Simulation summary

TaCu (space group C2/m), -1% uniaxial strain along [100] by DFT-PBEsol -> volume 15 Å^3/atom
hexagonal La3Au (space group P63/mmc) by DFT-PBEsol -> volume 28 Å^3/atom
rhombohedral La2PbHfO6 (space group R-3), +1.5% equibiaxial strain in (0001) by DFT-PBE -> volume 17 Å^3/atom
orthorhombic AlB5As6 (space group Amm2), 2 GPa by GFN1-xTB (tight binding) -> volume 16 Å^3/atom